1. α-cristobalite SiO2(101) with 4.9 Cl per nm², butanethiol adsorbed, 1.63 nm² cell: r2SCAN+rVV10 (remark: not checked against measurements) energy of molecular adsorption, with negative values meaning bound -0.41 eV
2. clean Ru(0001) surface, tetrakis(ethylmethylamido)hafnium adsorbed on a full inhibitor layer of aniline (bound by aniline → C6H6N* + ½ H2; 1.9 per nm²), 1.57 nm² cell: optB88-vdW//r2SCAN+rVV10 (remark: not checked against measurements) energy of molecular adsorption, with negative values meaning bound -1.37 eV
3. bare W(110), tris(dimethylamino)silane adsorbed, 1.13 nm² cell: rev-vdW-DF2//r2SCAN+rVV10 (remark: this method missed its lab check on desorption) energy of molecular adsorption, with negative values meaning bound -1.90 eV
4. a-Si$_{3}$N$_{4}$ surface bearing 4.3 NH$_{2}$ groups and 4.3 NH groups per nm², Mo(CO)6 adsorbed on a full inhibitor layer of 2,2,6,6-tetramethyl-3,5-heptanedione (enol) (bound by Hthd + NH2* → C11H19O2* + NH3; 1.7 per nm²), 1.16 nm² cell: r2SCAN+rVV10 (remark: not checked against measurements; one patch of a glass that a learned potential made; the slab has a lower form) energy of molecular adsorption, with negative values meaning bound -0.43 eV